{"compound": "non-crystalline In-Zn oxide of metal composition In:Zn = 1:3", "system": "O atom (of those within 4 Å) whose 1s level changes most at an O vacancy (charge +2)", "method": "r2SCAN with half a core hole", "remark": "such values missed their lab check; a learned potential made the glass; some sites include a lasting rearrangement of the glass", "1σ width of the distribution of O K-edge absorption centroid shifts over 16 sites [eV]": 0.23, "O K-edge absorption centroid shift relative to the same atom without the defect, averaged over the 4 sites coordinated by 2 In and 2 Zn [eV]": -0.08, "O K-edge absorption centroid shift relative to the same atom without the defect, averaged over the 6 sites coordinated by 1 In and 3 Zn [eV]": -0.07, "shift of the centroid of the O K-edge absorption (relative to the same atom without the defect, mean over the 3 sites where it's bonded to 4 Zn) [eV]": -0.30}